We ran HSE on rhombohedral ScNb3Co8 in R3m (remark: doubtful: it includes the strain energy of another functional's geometry) and found that its formation energy from the elements is 0.38 eV atom⁻¹.
We ran GGA-PBEsol on orthorhombic Ti3Sn5 in Pmmm and found that its density of states within about 0.2 eV of the Fermi energy is 0.643 states/eV per atom.
When tetragonal ScMnCu2 in P4/mmm is calculated with MACE-MPA-0 (machine-learned potential) (remark: doubtful: it relaxed to a cell whose proportions differ from the given one's by over 8%), the cell volume per atom is 14.8 Å³ per atom.
When monoclinic Ba2Ge2AsP3 in C2 (ε_[001] = -0.8%, uniaxial) is calculated with r²SCAN, the computed band gap E_g is 0.71 eV.
We ran r²SCAN on orthorhombic ordered CdS0.5Se0.5 in Pmmn and found that its energy relative to the I41/amd ordering is -1.490 meV atom⁻¹.
We ran r²SCAN on trigonal Cd3STe2 in P3m1 and found that its cell volume per atom is 31.8 Å³ per atom.
We ran r²SCAN on tetragonal NbTa2Fe3 in P4/mmm and found that its K_0 is 198 GPa.
When tetragonal LiLa2AgO2S2 in P-4m2 is calculated with GGA-PBEsol, the K_0 is 77 GPa.